Computed values

crystal, method, result
Cmcm HfGe2(021) on Fm-3m TaN(100), r2SCAN+rVV10, W_sep 1.73 J/m²; minimum interfacial distance 2.13 Å; interfacial contact potential 1.65 eV
P-3m1 Ho2O2Se(0001) on R-3m Bi2Se3(0001), r2SCAN+rVV10, W_sep 0.304 J/m²; minimum interfacial distance 2.98 Å; dipole-induced potential shift at the interface -0.146 eV